BaAs3 in P21/c, No. 14, keeping the BaP3 lattice by r²SCAN => electron band mass 0.60 m_e
urea phase IV (CH4N2O) by HSE12s+SOC => electron band mass 0.87 m_e
Pb2H7NS in Cc, No. 9 by r²SCAN+rVV10+SOC => electron band mass 0.42 m_e
La2Te2S in R-3m, +1.5% biaxial strain in the (0001) plane by TASK => electron band mass 0.78 m_e
Co4Sb4SeS3 in R3 by r²SCAN => electron band mass 2.69 m_e
ScSnIO6 in P312, No. 149 by r²SCAN => electron band mass 0.61 m_e
La2S2HF in P-6m2, on the lattice of La2Se2HF by GGA-PBEsol => electron band mass 0.50 m_e
ordered Ba0.5Sr0.5Se0.75Te0.25 in I4/mmm, No. 139, external pressure of 8 GPa by TM => electron band mass 0.34 m_e
MgIn2Se2Te2 in C2 by SCAN => electron band mass 0.17 m_e
Ac2SiBr2 in P-3m1, No. 164 by rev-vdW-DF2 => electron band mass 0.28 m_e
Cs2HAuBr6 in I4/mmm, No. 139 by GGA-PBEsol => electron band mass 0.86 m_e
LaSc3O6 in Imm2, No. 44 by GGA-PBEsol => electron band mass 1.68 m_e
AgAl2S3I in Cm, No. 8 by vdW-DF-C09 => electron band mass 0.24 m_e
HfS3 in P21/m, No. 11, -3% strain applied along the [100] axis by r²SCAN+D3(BJ) => electron band mass 0.66 m_e
Sr3Ti2O7 in Imm2, No. 44, keeping the Ca3Ti2O7 lattice by GGA-PBEsol (remark: doubtful) => electron band mass 0.56 m_e
BaGe2O5 in C2/m, No. 12 by GGA-PBEsol => electron band mass 0.34 m_e